| Formula | Symmetry | Method | Optical dielectric constant calculated with r2SCAN |
|---|---|---|---|
| HgZr2O4F2 | C2/m | r²SCAN | 4.34 |